First-principles data

* lanthanum zirconium nitride LaZr₃N₅ (P6̄m2, no. 187): r2SCAN meta-GGA formation enthalpy -1.67 eV per atom
* calcium bismuth zirconium sulfide CaBi₂ZrS₆ (C2/c, no. 15): r2SCAN meta-GGA formation enthalpy -1.23 eV per atom
* La3MoS6 (Pnnm): HSE06+D3 formation enthalpy -2.08 eV per atom
* Ga2SnVO4 (C2/m): r²SCAN+U+rVV10 formation enthalpy -1.75 eV per atom